Crystal  Space group  Theory  Computed energy band gap [eV]
Cu₂CoIrS₄  Pm, No. 6  GGA-PBEsol  0.41